Calculated properties

Crystal  Symmetry  System  Method  Remark  Result
α-Al2O3  -  chlorine at the oxygen position complexed with calcium at the aluminum position, charge +1, spin 1/2, about C1 symmetry, nucleus: O with 4 Al at 1.87 to 2.22 Å and 1 O at 2.09 Å, with the most spin  DD-PBE0 on HSE06 geometries  -  isotropic ¹⁷O hyperfine coupling a -70.9 MHz; axial ¹⁷O hyperfine coupling b (A∥ = a + 2b) -89.2 MHz; quadrupole coupling eQVzz/h of ¹⁷O -9.17 MHz; net spin on the atom (in its Voronoi cell) 0.541 electrons
α-quartz SiO2  P3221  zirconium at the silicon position complexed with fluorine at the oxygen position, charge 0, spin 1/2, about C1 symmetry, nucleus: O with 2 Si at 1.62 Å, 3.32 Å from the atom with the most spin  DD-PBE0 on HSE06 geometries  this charge is never the stable one  isotropic ¹⁷O hyperfine coupling a -9.81 MHz; axial ¹⁷O hyperfine coupling b (A∥ = a + 2b) -1.10 MHz; quadrupole coupling eQVzz/h of ¹⁷O -5.41 MHz; net spin on the atom (in its Voronoi cell) 0.025 electrons
monoclinic HfO2  P21/c  Ir on Hf's site, charge 0, spin 1/2, about C1 symmetry, nucleus: O with 1 Ir at 1.97 Å and 2 Hf at 2.07 to 2.09 Å, 1.97 Å from the atom with the most spin  PBEsol on HSE06 geometries  -  isotropic ¹⁷O hyperfine coupling a -2.51 MHz; axial ¹⁷O hyperfine coupling b (A∥ = a + 2b) -5.59 MHz; quadrupole coupling eQVzz/h of ¹⁷O -5.27 MHz; net spin on the atom (in its Voronoi cell) 0.032 electrons
m-ZrO2  -  barium at the zirconium position, charge -1, spin 1/2, about C1 symmetry, nucleus: O with 2 Zr at 2.01 to 2.08 Å, 1 O at 2.05 Å and 1 Ba at 2.46 Å, 2.05 Å from the atom with the most spin  r2SCAN on HSE06 geometries  this charge is never the stable one; in a test radical the isotropic part was over 25% off the all-electron value  isotropic ¹⁷O hyperfine coupling a -84.6 MHz; axial ¹⁷O hyperfine coupling b (A∥ = a + 2b) -72.3 MHz
hafnium zirconium oxide HfZrO4  Pc  carbon at the oxygen position complexed with aluminum at the hafnium position, polar orthorhombic phase, Hf and Zr in alternate (001) planes, charge 0, spin 1/2, on the O site with 2 Hf and 1 Zr at a mean 2.11 Å, about C1 symmetry, nucleus: O with 1 C at 1.47 Å, 1 Hf at 2.11 Å and 2 Zr at 2.25 to 2.78 Å, 1.47 Å from the atom with the most spin  r2SCAN on HSE06 geometries  in a test radical the isotropic part was over 25% off the all-electron value  isotropic ¹⁷O hyperfine coupling a -17.3 MHz; axial ¹⁷O hyperfine coupling b (A∥ = a + 2b) -10.1 MHz
tetragonal HfSiO4  I41/amd  phosphorus at the silicon position complexed with nitrogen at the oxygen position, charge +1, spin 1/2, about Cs symmetry, nucleus: O with 1 Si at 1.63 Å and 2 Hf at 2.11 to 2.31 Å, 2.8 Å from the atom with the most spin, mean of 2 alike  HSE06  -  isotropic ¹⁷O hyperfine coupling a -7.26 MHz; axial ¹⁷O hyperfine coupling b (A∥ = a + 2b) -4.13 MHz; net spin on the atom (in its Voronoi cell) 0.023 electrons; net s spin on the atom (in its PAW sphere) 0.001 electrons; net p spin on the atom (in its PAW sphere) 0.019 electrons
monoclinic Ga2O3  -  calcium at the gallium position complexed with carbon at the oxygen position, charge 0, spin 1/2, on the O site with 3 Ga at a mean 1.91 Å and the Ga site with 6 O at a mean 2.00 Å, about C1 symmetry, nucleus: O with 3 Ga at 1.84 to 1.91 Å, 2.93 Å from the atom with the most spin  HSE06  -  isotropic ¹⁷O hyperfine coupling a -20.4 MHz; axial ¹⁷O hyperfine coupling b (A∥ = a + 2b) -4.36 MHz; quadrupole coupling eQVzz/h of ¹⁷O 6.60 MHz; field-gradient asymmetry η 0.13; net spin on the atom (in its Voronoi cell) 0.026 electrons; net s spin on the atom (in its PAW sphere) 0.002 electrons